DFT results

We ran r2SCAN+rVV10 with HSE06 band edges on the Cd self-interstitial (Cd_i) in ordered Mg0.2Cd0.8S (R3m) (at the chemical potential limit most favorable to the defect) (remark: further charges may be stable) and found that its defect formation energy ΔHD,q (q = +2, EF = EV) is -1.77 eV, its defect formation energy ΔHD,q (q = +1, EF = EV) is 0.47 eV and its defect formation energy ΔHD,q (q = 0, EF = EV) is 2.81 eV. We ran r2SCAN on the 193Ir Mössbauer spectrum of FeCo8Ir2 (C2/m) and found that its Ir quadrupole splitting is -0.42 mm/s, its main component Vzz of the EFG tensor at Ir is -2.66 ×10²¹ V/m² and its ηQ(Ir) is 0.35.